Calculated properties

Q: What does r²SCAN give for a Ga atom (bonded to 4 O; 3.38 Å from the defect) at interstitial H (charge -1; as a hydroxyl; nearest metals Zn at 2.5 Å, In at 2.9 Å, Ga at 3.3 Å, Ga at 3.4 Å and Zn at 3.6 Å) in low-density amorphous InGaZnO4 (4.75 g/cm³) (remark: such values missed their lab check; a learned potential made the glass; it may ionize in a larger cell; metals trap two of the electrons, and in HSE06 such forms are almost never as stable as charge +1)?
A: The ⁷¹Ga NMR quadrupolar coupling parameter C_Q is 11.7 MHz and the quadrupole asymmetry parameter η is 0.48.

Q: What does r2SCAN with semicore states give for a Ga atom (bonded to 5 O at 1.89 to 2.03 Å) in In-Ga-Zn oxide (amorphous, 1:2:1 metal atomic ratio) (defect-free, melt-quenched sample 2) (remark: such values missed their lab check; a learned potential made the glass)?
A: The ⁷¹Ga NMR quadrupolar coupling parameter C_Q is -20.5 MHz.

Q: What does LAK on r2SCAN geometries give for a Ga atom (bonded to 5 O; 3.79 Å from the defect) at interstitial H (charge -1; as H on metal; nearest metals Ga at 1.5 Å, Ga at 2.3 Å, Ga at 3.0 Å, Ga at 3.4 Å and Ga at 3.5 Å) in Ga2O3 with an amorphous structure (remark: such values missed their lab check; a learned potential made the glass; usually not the lowest form at this charge; includes a lasting rearrangement of the glass; the sign means little, as η is near 1)?
A: The ⁷¹Ga NMR quadrupolar coupling parameter C_Q is 15.5 MHz.